Simulation summary

compound, space group, system, theory, remark, result, lab value
Ca2Ga0.5Al1.5O5, Ima2, configurationally random alloy, HSE06, -, computed band gap E_g 5.0 eV, -
kyawthuite (bismuth antimonate), -, lead atom occupying a bismuth lattice site, HSE06, -, (+/0) level relative to the valence band maximum 0.74 eV; donor ionization energy (+/0) 3.55 eV; acceptor ionization energy (0/-) 1.20 eV; (0/-) level's depth below the conduction band minimum 3.09 eV, -
brookite titanium dioxide, -, niobium atom occupying a titanium lattice site, HSE06, further charges may be stable, (+/0) level relative to the valence band maximum 3.78 eV; donor ionization energy (+/0) 0.09 eV, "TiO2 (phase not stated): defect level below the conduction band 0.2 eV (for Nb, donor, impurity ionisation energy), defect level below the conduction band 0.05 eV (for Nb, donor, approximate ionization energy)"
α-Al2O3, R-3c, Ca on Al's site next to interstitial Cu, r2SCAN, the host may rearrange around Ca_Al–Cu_i(-2); the host may rearrange around Cu_i(-1), pair binding energy for Ca_Al (q = -1) + Cu_i (q = -1) → (Ca_Al–Cu_i) (q = -2) (positive means attraction) 0.38 eV, -
La2RuRh3Si4, P-4m2, "neutral rhodium vacancy, site 1c at 0.5 0.5 0.5, Rh-rich", r2SCAN, -, formation energy of the unrelaxed defect 2.95 eV; change in total magnetization 0.0 Bohr magnetons, -
CsK2Ho(PO4)2, P-3m1, potassium on the holmium site, HSE06, further charges may be stable; 4f levels left out, (-/2-) level relative to the valence band maximum 1.42 eV; (-/2-) level's depth below the conduction band minimum 5.38 eV, -
2H-aluminum nitride, -, nitrogen vacancy neighboring a silicon atom occupying an aluminum lattice site, PBE0, -, (2+/+) level relative to the valence band maximum 3.52 eV; (+/0) level relative to the valence band maximum 4.10 eV; acceptor ionization energy (0/-) 5.14 eV; (-/3-) level relative to the valence band maximum 5.55 eV, -
Sr3PdIrO6, C2/c, "(1 1 1)-oriented surface, Sr termination above Sr and 2 O", r2SCAN, -, γ_surf 0.9 J/m^2, -
wurtzite gallium nitride, -, interstitial nitrogen, HSE06, -, acceptor ionization energy (0/-) 2.60 eV; (0/-) level's depth below the conduction band minimum 0.60 eV, -
KNaNdNbO5, P4/nmm, "(1 0 1)-oriented surface, half a layer of Na termination above half a layer of Na and 2 O, from the bulk band edges", HSE06, 4f levels left out, ionisation energy 5.2 eV, -
Hf2AlN, R-3m, "(0001) surface, ending in Hf over N", r2SCAN, -, electron work function 4.6 eV, -
CeSiO4 (cerium(IV) silicate), I4_1/amd, aluminum atom occupying a silicon lattice site, r²SCAN with HSE06 band edges, -, number of unpaired electrons (q = +1) 0.00; number of unpaired electrons (q = 0) 1; number of unpaired electrons (q = -1) 0.00, -